- LaNaSn2Zn2 (#194), non-spin-polarized: r²SCAN shear modulus G 34 GPa, modulus of elasticity 80 GPa
- CoNiTe2 (#164): r²SCAN shear modulus G 37.9 GPa, modulus of elasticity 96 GPa
- BeCr3P2Ta3 (#189): r²SCAN shear modulus G 123.2 GPa, modulus of elasticity 313 GPa
- Ir5La3Si (#164): GGA-PBE shear modulus G 49 GPa, modulus of elasticity 133 GPa